Calculated properties

FrLiMgTe2 (space group I-4m2); DFT-PBEsol; elastic modulus C13: 12.49 GPa; elastic modulus C33: 28.27 GPa; elastic modulus C44: 12.41 GPa; Poisson's ratio (Voigt–Reuss–Hill average): 0.236; aggregate compressional wave velocity VP: 2.693 km/s; polycrystalline transverse sound velocity: 1.583 km/s
AlIn2Zr (space group I4/mmm); DFT-PBEsol; elastic modulus C13: 48.08 GPa; elastic modulus C33: 171.0 GPa; elastic modulus C44: 68.26 GPa; Poisson's ratio (Voigt–Reuss–Hill average): 0.220; aggregate compressional wave velocity VP: 5.041 km/s; polycrystalline transverse sound velocity: 3.021 km/s
CoPt4 (space group R-3m); DFT-PBEsol; elastic modulus C13: 184.5 GPa; elastic modulus C33: 407.4 GPa; elastic modulus C44: 58.38 GPa; largest single-site spin moment (m_max): 1.976 μB; Poisson's ratio (Voigt–Reuss–Hill average): 0.352; aggregate compressional wave velocity VP: 4.487 km/s
AlC2CrTi4 (space group P-6m2); DFT-PBEsol; elastic modulus C13: 67.87 GPa; elastic modulus C33: 259.6 GPa; elastic modulus C44: 72.16 GPa; largest single-site spin moment (m_max): 2.223 μB; Poisson's ratio (Voigt–Reuss–Hill average): 0.235; aggregate compressional wave velocity VP: 7.614 km/s